Computed values

According to DFT (r2SCAN), IrIn in #12 has a net magnetization of 0.00 μB per atom.

At the vdW-DF3-opt2 level, TaTeS in #11 shows a net magnetization of 0.00 μB per atom.